First-principles data

GGA-PBEsol run on rock-salt scandium(III) nitride finished: Hill-averaged Poisson ratio = 0.191, speed of sound (longitudinal, polycrystalline) = 9.979 km s⁻¹, transverse wave speed c_T in a polycrystalline solid = 6.165 km s⁻¹, Debye temperature Θ_D from the average sound velocity = 905.2 K [lab value: Debye temperature 721 K]